Task: estimate the r2SCAN+rVV10 result for MgSn4GeO6 (Pmm2).
Answer: average bond length from Ge to its 4 closest atoms 2.068 Å

Q: What does DFT (PBEsol) give for a neutral Si vacancy in SiGe2N4 (P21/m) (28-atom cell) (remark: doubtful)?
A: The largest on-site spin moment is 0.344 μ_B.